DFT-r2SCAN run on skutterudite RhAs3, (100) surface plane finished: energy of oxygen adsorption with the regularized-restored SCAN (r²SCAN) functional = 0.63 eV, energy of carbon adsorption with the regularized-restored SCAN (r²SCAN) functional = 3.43 eV, carbon adsorption energy minus oxygen adsorption energy with the r2SCAN meta-GGA functional = 2.801 eV
DFT-r2SCAN run on cubic BiPtSe (P213, No. 198), (100) surface plane finished: energy of oxygen adsorption with the regularized-restored SCAN (r²SCAN) functional = 1.699 eV, adsorption energy of OOH calculated with the r²SCAN functional = 3.76 eV, E_ads(O) − E_ads(OOH) (r²SCAN) = -2.06 eV
DFT-r2SCAN run on monoclinic PtSnSb (P2/m, No. 10), (110) surface plane finished: energy of oxygen adsorption with the regularized-restored SCAN (r²SCAN) functional = 0.72 eV, adsorption energy of OH calculated with the r²SCAN functional = -0.18 eV, E_ads(O) − E_ads(OH) (r²SCAN) = 0.90 eV
DFT-r2SCAN run on LiAl12 (I4/mmm), (001) surface, slab: large finished: energy of oxygen adsorption with the regularized-restored SCAN (r²SCAN) functional = -1.876 eV
DFT-r2SCAN run on orthorhombic Ag7Al3 (Pmmn, No. 59), slab: large (remark: −0.03 eV on another face) finished: energy of oxygen adsorption with the regularized-restored SCAN (r²SCAN) functional = -0.979 eV
DFT-r2SCAN run on Nb3V5 (Cmmm), (010) surface, slab: large finished: energy of oxygen adsorption with the regularized-restored SCAN (r²SCAN) functional = -2.857 eV
DFT-r2SCAN run on La3Cu4Sb4 (Immm), (001) surface finished: energy of oxygen adsorption with the regularized-restored SCAN (r²SCAN) functional = -1.664 eV
DFT-r2SCAN run on KAu2Bi4 (P42/mnm), (100) surface, slab: large finished: energy of oxygen adsorption with the regularized-restored SCAN (r²SCAN) functional = 0.85 eV
DFT-r2SCAN run on tetragonal Fe4Co5 (I4/mmm, No. 139), (110) surface plane, slab: large finished: energy of oxygen adsorption with the regularized-restored SCAN (r²SCAN) functional = -0.84 eV
DFT-r2SCAN run on B2 FeCo, (110) surface plane finished: energy of oxygen adsorption with the regularized-restored SCAN (r²SCAN) functional = -0.87 eV
DFT-r2SCAN run on cubic Hf2Mn (Fd-3m, No. 227), (311) surface plane finished: energy of oxygen adsorption with the regularized-restored SCAN (r²SCAN) functional = -4.00 eV, energy of nitrogen adsorption with the regularized-restored SCAN (r²SCAN) functional = -4.09 eV, nitrogen adsorption energy minus oxygen adsorption energy with the r2SCAN meta-GGA functional = -0.093 eV
DFT-r2SCAN run on tetragonal Al12Pb (I4/mmm, No. 139), (110) surface plane finished: energy of oxygen adsorption with the regularized-restored SCAN (r²SCAN) functional = -1.877 eV
DFT-r2SCAN run on cubic Dy6Mn23 (Fm-3m, No. 225), (100) surface plane finished: energy of oxygen adsorption with the regularized-restored SCAN (r²SCAN) functional = -3.42 eV, energy of carbon adsorption with the regularized-restored SCAN (r²SCAN) functional = 0.70 eV, carbon adsorption energy minus oxygen adsorption energy with the r2SCAN meta-GGA functional = 4.12 eV
DFT-r2SCAN run on orthorhombic VNiSi (Pnma, No. 62), (210) surface plane finished: energy of oxygen adsorption with the regularized-restored SCAN (r²SCAN) functional = -1.52 eV, energy of carbon adsorption with the regularized-restored SCAN (r²SCAN) functional = 2.30 eV, carbon adsorption energy minus oxygen adsorption energy with the r2SCAN meta-GGA functional = 3.819 eV
DFT-r2SCAN run on Lu3TlC2 (P63/mmc), (0001) surface finished: energy of oxygen adsorption with the regularized-restored SCAN (r²SCAN) functional = -2.52 eV
DFT-r2SCAN run on Co2FeGa (Fm-3m), (110) surface finished: energy of oxygen adsorption with the regularized-restored SCAN (r²SCAN) functional = -0.62 eV, energy of nitrogen adsorption with the regularized-restored SCAN (r²SCAN) functional = -0.58 eV, nitrogen adsorption energy minus oxygen adsorption energy with the r2SCAN meta-GGA functional = 0.035 eV
DFT-r2SCAN run on Fe3Si (Fm-3m), (110) surface finished: energy of oxygen adsorption with the regularized-restored SCAN (r²SCAN) functional = -0.98 eV, energy of nitrogen adsorption with the regularized-restored SCAN (r²SCAN) functional = -0.94 eV, nitrogen adsorption energy minus oxygen adsorption energy with the r2SCAN meta-GGA functional = 0.036 eV
DFT-r2SCAN run on ThCo2Ge2 (I4/mmm), (001) surface, slab: large finished: energy of oxygen adsorption with the regularized-restored SCAN (r²SCAN) functional = -2.02 eV
DFT-r2SCAN run on BaAu11In (C2/m) (remark: +0.40 eV and +0.70 eV on other faces) finished: energy of oxygen adsorption with the regularized-restored SCAN (r²SCAN) functional = 1.08 eV
DFT-r2SCAN run on cubic HfMn (Fd-3m, No. 227), (111) surface plane finished: energy of oxygen adsorption with the regularized-restored SCAN (r²SCAN) functional = -3.64 eV, energy of carbon adsorption with the regularized-restored SCAN (r²SCAN) functional = 0.97 eV, carbon adsorption energy minus oxygen adsorption energy with the r2SCAN meta-GGA functional = 4.61 eV
DFT-r2SCAN run on hexagonal Fe6Ge2B (P-62m, No. 189), (10-10) surface plane finished: energy of oxygen adsorption with the regularized-restored SCAN (r²SCAN) functional = -0.755 eV
DFT-r2SCAN run on orthorhombic YZr2Sn (Cmcm, No. 63), (010) surface plane finished: energy of oxygen adsorption with the regularized-restored SCAN (r²SCAN) functional = -1.173 eV
DFT-r2SCAN run on C15 HfFe2 (Fd-3m), (311) surface finished: energy of oxygen adsorption with the regularized-restored SCAN (r²SCAN) functional = -3.259 eV
DFT-r2SCAN run on tetragonal Ta2WB2 (P4/mbm, No. 127), (201) surface plane, slab: large finished: energy of oxygen adsorption with the regularized-restored SCAN (r²SCAN) functional = -2.388 eV
DFT-r2SCAN run on hexagonal HfN (P63/mmc, No. 194), (10-10) surface plane, slab: large finished: energy of oxygen adsorption with the regularized-restored SCAN (r²SCAN) functional = -2.846 eV
DFT-r2SCAN run on tetragonal Fe8Ir (I4/mmm, No. 139), (110) surface plane finished: energy of oxygen adsorption with the regularized-restored SCAN (r²SCAN) functional = -1.255 eV
DFT-r2SCAN run on cubic Co4Ga3Ge (Im-3m, No. 229), (110) surface plane, slab: large finished: energy of oxygen adsorption with the regularized-restored SCAN (r²SCAN) functional = -0.113 eV
DFT-r2SCAN run on Mn2Pd9Tl (P4/mmm), (113) surface, slab: large finished: energy of oxygen adsorption with the regularized-restored SCAN (r²SCAN) functional = 0.69 eV, adsorption energy of CO calculated with the r²SCAN functional = -1.95 eV, E_ads(O) − E_ads(CO) (r²SCAN) = 2.64 eV
DFT-r2SCAN run on rock-salt ZrC (Fm-3m), (100) surface, slab: large finished: energy of oxygen adsorption with the regularized-restored SCAN (r²SCAN) functional = -0.30 eV
DFT-r2SCAN run on tetragonal WSi2 (I4/mmm), (110) surface finished: energy of oxygen adsorption with the regularized-restored SCAN (r²SCAN) functional = -0.87 eV, energy of carbon adsorption with the regularized-restored SCAN (r²SCAN) functional = 1.76 eV, carbon adsorption energy minus oxygen adsorption energy with the r2SCAN meta-GGA functional = 2.63 eV
DFT-r2SCAN run on tetragonal TiFePd6 (P4/mmm, No. 123), (112) surface plane finished: energy of oxygen adsorption with the regularized-restored SCAN (r²SCAN) functional = -0.73 eV, adsorption energy of OOH calculated with the r²SCAN functional = 2.45 eV, E_ads(O) − E_ads(OOH) (r²SCAN) = -3.18 eV
DFT-r2SCAN run on tetragonal Mg2IrAg (P4/mmm, No. 123), (001) surface plane finished: energy of oxygen adsorption with the regularized-restored SCAN (r²SCAN) functional = -0.892 eV, adsorption energy of OOH calculated with the r²SCAN functional = 2.33 eV, E_ads(O) − E_ads(OOH) (r²SCAN) = -3.22 eV